Computed values

Compound & Space group & System & Functional & Remark & Result \\
\hline
AlIn$_2$PAs$_2$ & #8 & - & LDA & - & polycrystalline longitudinal elastic wave velocity v$_l$ 4.848 km s⁻¹; transverse elastic wave velocity in the polycrystal 2.645 km s⁻¹; elastic Debye temperature θ$_D$ 302.2 K \\
(110) WGeSi surface & #107 & 7.0 Å thick film & optB86b-vdW & - & near-Fermi-level density of states (DOS, window half-width ≈ 0.2 eV) 0.675 states/eV per atom \\
Sb$_3$GaSe$_4$Te$_2$ & #8 & atomically thin sheet, 2L & PBE+D3(BJ) & - & nearest-neighbor distance averaged over all atoms 2.752 Å; thickness d from the bottommost to the topmost atom 16.82 Å; average interlayer spacing 9.657 Å \\
(001) palladium monosilicide surface & #59 & 20.0 Å thick film & PBEsol & - & nearest-neighbor distance averaged over all atoms 2.443 Å; extent of the slab's atomic coordinates along the surface normal 18.12 Å; minimum nearest-neighbour distance 2.365 Å \\
ordered SnSi$_{1.5}$Ge$_{0.5}$N$_4$ & #6 & - & r2SCAN & - & formation enthalpy -0.46 eV/atom \\
SnCu$_2$Ag & #11 & Fe at the Cu position (next to 2 Ag, 6 Cu and 4 Sn), with 12.5% iron & LDA & - & lattice parameter along the a axis 4.808 Å; cell parameter along the b axis 4.360 Å; lattice parameter c 5.620 Å; avg. dopant–NN distance (12 neighbors) 2.701 Å; per-atom volume change ΔV/V$_0$ -0.492 % \\
(0001) TaGeSi surface & #153 & 6.7 Å thick film & PBE & doubtful & near-Fermi-level density of states (DOS, window half-width ≈ 0.2 eV) 0.760 states/eV per atom \\
C15 CaAl2 & Fd-3m & - & PBEsol & - & near-Fermi-level density of states (DOS, window half-width ≈ 0.4 eV) 0.515 states/eV per atom \\